DFT results

* TiZr2TaN2 (space group Amm2): DFT-LDA (remark: doubtful: it includes the strain energy of another functional's geometry) enthalpy of formation -1.60 eV/atom
* Al2InScN4 (space group R3m): DFT-LDA enthalpy of formation -1.27 eV/atom
* Ga3Al3Ni4Mo2 (space group I4/mmm): r2SCAN+rVV10 enthalpy of formation -0.36 eV/atom
* AlNaP2Se3S3 (space group P1): PET-MAD-S 1.6+D3(BJ) (machine-learned potential) enthalpy of formation -0.72 eV/atom
* Pb2AcNaSeS3 (space group Immm): GGA-PBEsol enthalpy of formation -1.18 eV/atom
* Al4Ni3Cu (space group Cmmm): r²SCAN enthalpy of formation -0.58 eV/atom
* Cd4HgSSe4 (space group R3m): GGA-PBEsol enthalpy of formation -0.50 eV/atom
* AlInBAs3 (space group Pmn21): GGA-PBEsol enthalpy of formation -0.05 eV/atom
* laitakarite (Bi4Se3) (space group R-3m): r²SCAN (remark: doubtful: it includes the strain energy of another functional's geometry) enthalpy of formation -0.30 eV/atom
* Al3MoSc4 (space group I4/mmm): SCAN (remark: doubtful: it includes the strain energy of another functional's geometry) enthalpy of formation -0.39 eV/atom
* KYSSe (space group R3m): GGA-PBEsol enthalpy of formation -1.85 eV/atom
* Au2PtMg3 (space group P4/mmm): HSE enthalpy of formation -0.71 eV/atom